Task: estimate the optB88-vdW//rev-vdW-DF2 result for *CH2NC → *CHNC + *H over Ni(111) (remark: the same calculation in rev-vdW-DF2 missed its lab check).
Answer: activation barrier relative to the adsorbed reactant 0.85 eV

Task: estimate the scalar-relativistic MP2 result for an isolated system of one neutral aluminum atom and one neutral technetium atom (b = 0 trajectory on the lowest electronic state found, as a function of relative translational energy) (remark: not checked against measurements).
Answer: minimum internuclear distance at a collision energy of 3000 eV 0.3421 Å

Q: What does rev-vdW-DF2//r2SCAN+rVV10 give for ethanethiol adsorbed on bare (110) face of tungsten (1.13 nm² surface unit cell) (remark: this method missed its lab check on desorption)?
A: The molecular ΔE_ads (negative for binding) is -1.74 eV.

Task: estimate the RPBE ΔSCF on r2SCAN+rVV10 geometries result for a Zr atom (bonded to 4 N, and to N of the surface) of intact adsorbed Zr(NMe2)4 on clean TiN(100) (at a coverage of 0.86/nm²) (remark: its lab check passed, but had no case like this; its calibration, in a metal, may not carry over; less sure for a transition metal in a compound).
Answer: Zr 3d5/2 XPS peak position on a Fermi-referenced binding-energy scale calibrated with one measured line 180.32 eV

Task: estimate the scalar-relativistic r2SCAN result for an isolated system of one neutral sulfur atom and one neutral argon atom (lowest electronic state found, unrestricted calculation).
Answer: net number of unpaired spins at a separation of 0.15 Å 2, net number of unpaired spins at a separation of 0.2 Å 2, net number of unpaired spins at a separation of 0.25 Å 2, net number of unpaired spins at a separation of 0.3 Å 2, net number of unpaired spins at a separation of 0.35 Å 0.00 and net number of unpaired spins at a separation of 0.4 Å 0.00

Q: What does rev-vdW-DF2 give for H adatom on Mo(110) already carrying 10.7 O atoms/nm² (1.12 nm² surface supercell) (remark: this method missed its lab check on clean surfaces; the layer rearranges into a lower form than its reference; the layer has a lower arrangement that the search missed)?
A: The reaction energy of formation from gaseous H2 is -0.48 eV and the coverage-induced change in adsorption energy from the clean surface (positive if weaker) is 0.23 eV.

Task: estimate the r²SCAN result for an O atom (bonded to 1 In and 3 Zn; 3.61 Å from the defect) at an O vacancy (charge 0; the missing O was bonded to 4 In; nearest metals In at 1.9 Å, In at 2.1 Å, In at 2.2 Å, In at 2.4 Å and Zn at 3.5 Å) in amorphous In-Zn-O with In:Zn = 1:1 (remark: not checked against measurements; a learned potential made the glass; it may ionize in a larger cell; with the core hole its sign may differ).
Answer: initial-state O 1s core-level binding energy shift relative to the O average in the defect-free film -0.19 eV and initial-state contribution to the O 1s binding energy shift, referenced to the same atom with no defect present -0.19 eV

Q: What does r²SCAN give for an added hydrogen atom in amorphous WN (averaged over structural models, ZPE neglected) (remark: not checked against measurements; for H in metallic glasses such barriers are mostly above the measured ones; a learned potential made the glass)?
A: The activation energy for permeation per atom relative to H2 gas is 1.28 eV and the activation barrier for diffusion is 1.64 eV.

Task: estimate the HSE06 result for O_P in gallium phosphide (charge 0, spin 1/2, about C3v symmetry, nucleus: Ga with 1 O at 2.00 Å and 3 P at 2.36 to 2.40 Å, 3.74 Å from the atom with the most spin, mean of 3 alike) (remark: the isotropic part lacks core polarization).
Answer: A_iso(⁶⁹Ga) 52.9 MHz and b(⁶⁹Ga) (axial hf term, A∥ = a + 2b) 5.70 MHz

Q: What does r2SCAN on HSE06 geometries give for C on Si's site next to Sb on Si's site in diamond cubic Si in Fd-3m (charge 0, spin 1/2, about C3v symmetry, nucleus: Si with 1 C at 1.94 Å and 3 Si at 2.36 to 2.41 Å, 1.94 Å from the atom with the most spin, mean of 3 alike)?
A: The Voronoi spin population of the atom is 0.011 electrons.

Q: What does r²SCAN give for an O atom (bonded to 3 Zn; to 1 In and 3 Zn without the defect; 2.10 Å from the defect) at interstitial H (charge +1; as a hydroxyl; nearest metals Zn at 2.4 Å, In at 2.7 Å, In at 2.9 Å, Zn at 2.9 Å and In at 2.9 Å) in amorphous InGaZnO4 (remark: such values missed their lab check; a learned potential made the glass; includes a lasting rearrangement of the glass)?
A: The nuclear quadrupole coupling constant C_Q of ¹⁷O is 2.61 MHz and the EFG asymmetry parameter η is 0.14.

Q: What does PBEsol give for polar orthorhombic (Pca21) HfO2 with Zr on 50% of the cation sites, with the dopants filling adjacent cation planes in turn, normal to the polar phase's a axis (stress-free, Hf16Zr16O64 cell, single domain, axis 1 the long one and 3 along the polarization as counted from fluorite) (remark: not checked against measurements)?
A: The d33 is -2.3 pm/V, the d31 is -2.4 pm/V, the d32 is -2.4 pm/V, the d15 is -2.7 pm/V, the d24 is 8.4 pm/V and the thin-film piezoelectric coefficient d33,f along c, substrate-clamped is -3.85 pm/V.